Compound; Space group; Theory; Remark; Largest atom-resolved magnetic moment [μB]; Magnetic polarization J [T]; Magnitude of the spin polarization at the Fermi level [%]; Energetic preference for ferromagnetism over the lowest-lying alternative ordering [meV per magnetic atom]
trigonal TbFe2Al; P-3m1; r2SCAN; 4f moments left out; 2.69; 0.75; 28; 11
tetragonal Mn2B; I4/mcm; r2SCAN; -; 2.62; 0.03; 39; -277